hybrid DFT (HSE06) gives MgCdI4 (R-3m) a calculated least direct gap of 3.59 eV.
hybrid DFT (HSE06) predicts that SrLu2O4 (Fd-3m) has a calculated least direct gap of 5.18 eV.